Computed values

According to DFT (r2SCAN), Li_i at the C-terminated core of the 90° Shockley partial of a basal-plane dislocation in silicon carbide (No. 186) (4H polytype, Burgers vector 1/3⟨1-100⟩, line along ⟨11-20⟩, glide plane (0001), core structure: glide set, with the single-period reconstruction, one defect per 12.3 Å of line) has a nearest-neighbor distance of Li at the dislocation core, charge state +1 of 1.90 Å, a q_Löwdin(Li) at the dislocation core, defect charge q = +1 of 0.78 e, a separation between the most favourable binding site and the centre of the dislocation core in charge state +1 of 3.5 Å and an excess Voronoi volume, in the undecorated dislocation core, of the lowest-energy site for defect charge +1 of 3.0 %.